Crystal; System; Functional; Remark; Result
α-quartz silica; defect pair of Cu in an interstitial position and a Mg dopant on a Si site, charge +2, spin 3/2, about C1 symmetry, nucleus: Mg with 4 O at 1.91 to 1.95 Å, part of the defect, 1.95 Å from the atom with the most spin; DD-PBE0 on HSE06 geometries; -; Voronoi spin population of the atom -0.001 electrons
amorphous 10:1:1 indium-gallium-zinc oxide; "11 non-hydroxyl O atoms (those within 4 Å of the defect) at interstitial H (charge +1; as a hydroxyl; nearest metals In at 2.6 Å, Ga at 2.7 Å, In at 2.7 Å, In at 3.3 Å and In at 3.4 Å)"; DFT (r2SCAN); "not checked against measurements; a learned potential made the glass; includes a lasting rearrangement of the glass; without the cell's charged background, about 0.2 eV higher per unit of positive charge"; average initial-state O 1s BE shift vs. the same atoms in the defect-free cell 0.06 eV
SiH3SiH2SiH2 adsorbed on Ni/Si-terminated NiSi(111) precovered with 8.6 CO per nm²; 1.16 nm² cell; r2SCAN+rVV10//rev-vdW-DF2; "the same calculation in rev-vdW-DF2 missed its lab check on clean surfaces; the surface itself rearranges; the layer rearranges into a higher form than its reference, and a lower one may exist"; "formation energy relative to SiH4(g) and H2(g) -0.35 eV; adsorption energy penalty vs. the clean surface (positive = weaker binding) 0.82 eV"
amorphous gallium-zinc oxide (1:1 Ga:Zn); "O atom (bonded to 1 Ga and 2 Zn; 3.96 Å from the defect) at an O vacancy holding one H (charge +1; as H on metal; the missing O was bonded to 2 Ga and 1 Zn; nearest metals Ga at 1.8 Å, Ga at 2.7 Å, Zn at 3.0 Å, Zn at 3.5 Å and Ga at 3.6 Å)"; HSE06 on r2SCAN geometries; "such values missed their lab check; a learned potential made the glass"; ¹⁷O NMR quadrupolar coupling parameter C_Q 5.57 MHz
amorphous Ta2O5 with 4.7 OH per nm²; "reaction O-TaCl4* + H2O → O-TaCl3(OH)* + HCl (co-reactant's ligand exchange; following O-H* + TaCl5 → O-TaCl4* + HCl; the grafted Ta is bonded to one O of the surface; one surface proton has also moved), 1.27 nm² cell"; r2SCAN+rVV10; "this method missed its lab check on barriers; one patch of a glass that a learned potential made; the barrier may be largely the molecule's release from another site; the reference surface relaxed to a lower form"; "energy barrier relative to the adsorbed reactants 0.95 eV; TS energy relative to isolated reactants -0.04 eV; reverse energy barrier from the product state before desorption 0.13 eV; overall activation energy (maximum energy increase from any state to any later state, including desorption) 1.29 eV"
the reaction Al(acac)(CH3)2* → Al(acac)(CH3)* + CH3* on Pt(111); acac: acetylacetonate; RPBE//rev-vdW-DF2; "a bond is so stretched that an adsorbate may be little more than its pieces; the reactant is unbound in this method, so this means little"; activation energy from the adsorbed reactant 0.16 eV
monoclinic hafnium oxide; defect pair of F in an interstitial position and a Ba dopant on a Hf site, net charge -3, at the O lattice position having 3 Hf atoms 2.04 to 2.14 Å away; DFT (r2SCAN); -; "q_Bader(O) for one atom 3.7 Å from the defect center -1.33 e; 2-atom average of the O net atomic charge (Bader) at 4.0 Å from the defect center -1.35 e"
hydroxylated alpha-Al2O3 (0001) carrying 15.3 × 10¹⁴ bridging OH/cm²; "band of the bend of CH bonded to two C (the 9th highest in wavenumber of 9 such; one mode per cell) at the reacting site after the step O-H* + SiPh(OMe)3 → O-SiPh(OMe)2* + MeOH, in-plane cell area of 1.4 nm²"; DFT-PBEsol; "not checked against measurements; the product may have lower forms; rough, from few k-points"; sum of the two in-plane components of the infrared intensity per cell 29 km/mol